Simulation summary

[DFT (r2SCAN)] InNbO3 (space group Pm-3m): formation energy = -2.15 eV per atom
[DFT (r2SCAN)] HoScGa (space group Pnma), (102) surface plane: surface energy = 1.30 J/m^2
[DFT (r2SCAN)] CdIr2Se4 (space group C2/m): formation energy = -0.36 eV per atom
[hybrid DFT (HSE06)] GaV(BO3)2 (space group R-3): theoretical lowest direct bandgap = 3.60 eV, theoretical Eg^SOC = 3.54 eV
[DFT (r2SCAN)] Co2B (space group I4/mcm), (112) surface plane: work function = 4.46 eV
[DFT (r2SCAN)] Bi3TiO7 (space group C222_1): mass per unit volume = 8.48 g/cm³, energy above the convex hull of competing phases = 68 meV per atom, atomization energy per atom = 4.61 eV per atom, total density of states (TDOS) at EF = 0.38 per eV per atom
[DFT (r2SCAN)] Pt13As2S24 (space group C2/m): formation energy = -0.44 eV per atom
[DFT (r2SCAN)] ZrNbCuSi2As2 (space group P4/nmm), (001) surface plane: work function = 5.14 eV
[r2SCAN+rVV10] KCOF3 (space group P-3m1): mass per unit volume = 2.16 g/cm³, energy above the convex hull of competing phases = 71 meV per atom, atomization energy per atom = 4.47 eV per atom
[DFT (r2SCAN)] MgCd2ZnAs4 (space group P2_1): modulus of rigidity = 30 GPa, Young's modulus E = 76 GPa
[DFT (r2SCAN)] Pa3Tc2RhSn3 (space group P-6): volume per atom = 21.2 Å³/atom
[DFT (r2SCAN)] Cu9Al3Si (space group P-43m): ωp,mid/ωp,max (principal values) = 1, solar absorptance of a flat surface = 32 %, T_vis (daylight, 10 nm thick film) = 20 %, plasmonic quality factor −ε1/ε2 at 633 nm = 0.41, R at 633 nm = 65 %, reflectivity difference ΔR between polarisations at λ = 633 nm = 0 points
[an independent-particle absorption spectrum (r2SCAN, shifted to HSE06's gap)] Ba4YBi2TaO12 (space group P2/m), gap: HSE06, wavelength: 589, thickness: 500: theoretical absorption onset relative to the band gap = 0.93 eV, RI at 589 nm = 2.30, optical anisotropy Δn (589 nm) = 0.345
[DFT (r2SCAN)] ZrNb8 (space group I4/mmm): net spin moment = 0.00 μB per atom
[self-consistent phonons (a learned potential corrected by r2SCAN, on DFT's structure as the potential relaxed it when warm)] RbAuAl2Te4 (space group C2/c), temperature: 300: lowest static phonon frequency in the supercell at 300 K (SCPH, r2SCAN-corrected potential) = 10 1/cm, lowest static phonon frequency among unit-cell-doubling modes at 300 K from SCPH using an r²SCAN-corrected interatomic potential = 12 1/cm, static-limit frequency of the softest q = 0 optical phonon at 300 K from SCPH with a machine-learned force field corrected to r²SCAN = 10 1/cm, anharmonicity measure σ including zero-point motion at 300 K from SCPH with an r2SCAN-corrected potential = 0.25, volume at 300 K from SCPH with an r2SCAN-corrected machine-learned potential = 39.10 Å³/atom, vibrational free energy F_vib at T = 300 K (SCPH, r²SCAN-corrected ML potential) = -57.8 meV per atom
[DFT (r2SCAN)] KNa2AlF6 (space group R3), (10-14) surface plane: surface energy = 0.55 J/m^2